First-principles data

Formula & Method & Remark & ΔH of reaction at 298 K [kJ/mol] \\
\hline
protolytic elimination of HCl from Nb(CH$_3$)$_3$Cl$_2$ + N$_2$H$_4$ to form Nb(NH$_2$NH)(CH$_3$)$_3$Cl in the gas phase & PBE0-D3(BJ)//ωB97X-D3(BJ) & the same calculation in ωB97M-V missed its lab check on transition metals' reaction enthalpies & 10.8 \\